{"compound": "amorphous gallium zinc oxide with an atomic Ga:Zn ratio of 5:1", "system": "O atom (bonded to 3 Ga; 2.09 Å from the defect) at an O vacancy holding two H (charge 0; as two H on metals; the missing O was bonded to 3 Ga; nearest metals Ga at 1.7 Å, Ga at 1.9 Å, Ga at 2.0 Å, Ga at 3.2 Å and Zn at 3.2 Å)", "method": "HSE06 on r2SCAN geometries", "remark": "such values missed their lab check; a learned potential made the glass; includes a lasting rearrangement of the glass", "¹⁷O quadrupolar coupling constant C_Q [MHz]": 3.37}
{"compound": "non-crystalline In–Ga–Zn oxide with [In]:[Ga]:[Zn] = 3:2:1", "system": "O atom (bonded to 2 In and 1 Ga; 2.48 Å from the defect) at an O vacancy holding two H (charge 0; as two H on metals; the missing O was bonded to 3 In and 1 Ga; nearest metals In at 2.1 Å, Ga at 2.2 Å, In at 2.4 Å, In at 2.4 Å and Ga at 3.7 Å)", "method": "LAK on r2SCAN geometries", "remark": "such values missed their lab check; a learned potential made the glass", "¹⁷O quadrupolar coupling constant C_Q [MHz]": 4.55}
{"compound": "amorphous In-Ga-Zn oxide (In:Ga:Zn = 2:3:1)", "system": "O atom (bonded to 3 In and 1 Zn; 3.20 Å from the defect) at an O vacancy with one H 2.5 Å away (charge -1; as H on metal; the missing O was bonded to 2 In, 1 Ga and 1 Zn; the metals nearest to the vacant site are In at 1.6 Å, Ga at 1.7 Å, Zn at 2.3 Å, In at 2.6 Å and In at 3.5 Å)", "method": "r2SCAN", "remark": "such values missed their lab check; a learned potential made the glass; metals trap two of the electrons, and in HSE06 such forms are almost never as stable as charge +1", "¹⁷O quadrupolar coupling constant C_Q [MHz]": 2.72, "η (EFG)": 0.36}
{"compound": "amorphous indium gallium oxide with an atomic In:Ga ratio of 1:5", "system": "O atom (bonded to 3 Ga; 2.71 Å from the defect) at an O vacancy (charge 0; the missing O was bonded to 3 Ga; nearest metals Ga at 1.7 Å, Ga at 2.2 Å, Ga at 2.2 Å, Ga at 3.4 Å and Ga at 3.5 Å)", "method": "r2SCAN", "remark": "such values missed their lab check; a learned potential made the glass; includes a lasting rearrangement of the glass", "¹⁷O quadrupolar coupling constant C_Q [MHz]": 5.45, "η (EFG)": 0.42}
{"compound": "amorphous In-Ga-Zn oxide (In:Ga:Zn = 2:1:2)", "system": "O atom (bonded to 2 In and 1 Zn; 3.63 Å from the defect) at interstitial H (charge +1; as a hydroxyl; nearest metals Zn at 2.4 Å, Zn at 2.5 Å, Zn at 2.5 Å, In at 2.6 Å and In at 3.0 Å)", "method": "r2SCAN", "remark": "such values missed their lab check; a learned potential made the glass; includes a lasting rearrangement of the glass", "¹⁷O quadrupolar coupling constant C_Q [MHz]": 5.27, "η (EFG)": 0.61}
{"compound": "amorphous InGaZnO4 of low density (5.24 g/cm³)", "system": "O atom (bonded to 2 In and 1 Ga; 3.21 Å from the defect) at an O vacancy with one H 4.2 Å away (charge -1; as H on metal; the missing O was bonded to 2 In and 1 Zn; the metals nearest to the vacant site are In at 1.6 Å, In at 1.8 Å, Zn at 2.2 Å, Zn at 2.6 Å and In at 3.4 Å)", "method": "r2SCAN", "remark": "such values missed their lab check; a learned potential made the glass; metals trap two of the electrons, and in HSE06 such forms are almost never as stable as charge +1", "¹⁷O quadrupolar coupling constant C_Q [MHz]": 3.81, "η (EFG)": 0.19}
{"compound": "amorphous gallium zinc oxide with an atomic Ga:Zn ratio of 1:1", "system": "O atom (bonded to 1 Ga and 3 Zn; to 1 Ga and 2 Zn without the defect; 2.63 Å from the defect) at interstitial H (charge -1; as a hydroxyl; nearest metals Zn at 2.2 Å, Zn at 2.3 Å, Ga at 2.4 Å, Ga at 2.5 Å and Zn at 2.6 Å)", "method": "LAK on r2SCAN geometries", "remark": "such values missed their lab check; a learned potential made the glass; metals trap two of the electrons; includes a lasting rearrangement of the glass", "¹⁷O quadrupolar coupling constant C_Q [MHz]": 2.45}
{"compound": "amorphous indium gallium oxide with an atomic In:Ga ratio of 1:2", "system": "O atom (bonded to 1 In and 2 Ga at 1.82 to 2.14 Å), sample 6, generated by quenching, no defect introduced", "method": "LAK on r2SCAN geometries", "remark": "such values missed their lab check; a learned potential made the glass", "¹⁷O quadrupolar coupling constant C_Q [MHz]": 3.96}
{"compound": "non-crystalline In–Ga–Zn oxide with [In]:[Ga]:[Zn] = 1:4:1", "system": "O atom (bonded to 3 Ga; 2.34 Å from the defect) at an O vacancy (charge 0; the missing O was bonded to 3 Ga; nearest metals Ga at 1.5 Å, Ga at 1.7 Å, Ga at 2.5 Å, Ga at 3.3 Å and Ga at 3.5 Å)", "method": "HSE06 on r2SCAN geometries", "remark": "such values missed their lab check; a learned potential made the glass", "¹⁷O quadrupolar coupling constant C_Q [MHz]": 4.79}
{"compound": "amorphous indium zinc oxide with an atomic In:Zn ratio of 1:3", "system": "O atom (bonded to 1 In and 3 Zn; 3.19 Å from the defect) at an O vacancy (charge 0; the missing O was bonded to 2 In and 2 Zn; nearest metals Zn at 1.8 Å, In at 2.2 Å, In at 2.2 Å, Zn at 2.4 Å and Zn at 3.1 Å)", "method": "r2SCAN", "remark": "such values missed their lab check; a learned potential made the glass; it may ionize in a larger cell; the sign means little, as η is near 1", "¹⁷O quadrupolar coupling constant C_Q [MHz]": -1.93, "η (EFG)": 0.99}
{"compound": "non-crystalline In–Ga–Zn oxide with [In]:[Ga]:[Zn] = 3:1:1", "system": "O atom (bonded to 3 In; 3.32 Å from the defect) at an O vacancy (charge +2; the missing O was bonded to 2 In and 1 Ga; nearest metals Ga at 2.1 Å, In at 2.2 Å, In at 2.3 Å, In at 3.2 Å and Zn at 3.3 Å)", "method": "r2SCAN", "remark": "such values missed their lab check; a learned potential made the glass; includes a lasting rearrangement of the glass; the sign means little, as η is near 1", "¹⁷O quadrupolar coupling constant C_Q [MHz]": 3.90, "η (EFG)": 0.91}
{"compound": "amorphous indium gallium oxide with an atomic In:Ga ratio of 3:1", "system": "O atom (bonded to 2 In and 1 Ga; 1.56 Å from the defect) at interstitial H (charge -1; as a hydroxyl; nearest metals Ga at 2.7 Å, Ga at 2.7 Å, In at 2.8 Å, In at 2.8 Å and Ga at 3.2 Å)", "method": "LAK on r2SCAN geometries", "remark": "such values missed their lab check; a learned potential made the glass; metals trap two of the electrons, and in HSE06 such forms are almost never as stable as charge +1; includes a lasting rearrangement of the glass", "¹⁷O quadrupolar coupling constant C_Q [MHz]": 4.46}
{"compound": "amorphous Ga-Zn oxide (Ga:Zn = 1:5)", "system": "O atom (bonded to 3 Ga; 2.74 Å from the defect) at an O vacancy holding two H (charge 0; as two H on metals; the missing O was bonded to 2 Ga and 1 Zn; nearest metals Ga at 1.8 Å, Zn at 2.0 Å, Ga at 2.8 Å, Zn at 3.2 Å and Zn at 3.3 Å)", "method": "LAK on r2SCAN geometries", "remark": "such values missed their lab check; a learned potential made the glass; includes a lasting rearrangement of the glass", "¹⁷O quadrupolar coupling constant C_Q [MHz]": 4.78}
{"compound": "amorphous indium zinc oxide with an atomic In:Zn ratio of 5:1", "system": "O atom (bonded to 3 In and 1 Zn; 3.24 Å from the defect) at an O vacancy (charge +2; the missing O was bonded to 2 In and 1 Zn; nearest metals Zn at 2.3 Å, In at 2.3 Å, In at 2.5 Å, Zn at 3.0 Å and Zn at 3.1 Å)", "method": "LAK on r2SCAN geometries", "remark": "such values missed their lab check; a learned potential made the glass", "¹⁷O quadrupolar coupling constant C_Q [MHz]": 2.41}
{"compound": "amorphous indium zinc oxide with an atomic In:Zn ratio of 2:1", "system": "O atom (bonded to 4 In at 2.07 to 2.24 Å), sample 4, generated by quenching, no defect introduced", "method": "r2SCAN with semicore states", "remark": "such values missed their lab check; a learned potential made the glass", "¹⁷O quadrupolar coupling constant C_Q [MHz]": 1.98}
{"compound": "amorphous In-Ga oxide (In:Ga = 1:1)", "system": "O atom (bonded to 1 In and 2 Ga at 1.82 to 2.11 Å) (the lower in coupling of 2 such), defect-free, quenched sample 7", "method": "r2SCAN with semicore states", "remark": "such values missed their lab check; a learned potential made the glass", "¹⁷O quadrupolar coupling constant C_Q [MHz]": 5.06}